Calculated properties

Co$_2$PtTe$_6$ (space group No. 162), (11$\bar{2}$0) facet, 10.0 Å thin film
functional: PBEsol
density of states within about 0.2 eV of the Fermi level: 0.664 states/eV per atom